{"formula": "am-InGaZnO₄", "case": "O atom (bonded to 1 In, 1 Ga and 2 Zn; to 1 Ga and 2 Zn without the defect; 3.64 Å from the defect) at an O vacancy holding one H (charge -1; as H on metal; the missing O was bonded to 1 In, 2 Ga and 1 Zn; nearest metals Ga at 1.8 Å, Ga at 2.1 Å, In at 2.3 Å, Zn at 2.4 Å and In at 3.7 Å)", "xc": "LAK on r2SCAN geometries", "remark": "such values missed their lab check; a learned potential made the glass; metals trap two of the electrons, and in HSE06 such forms are almost never as stable as charge +1", "quadrupole coupling C_Q of ¹⁷O [MHz]": -4.00}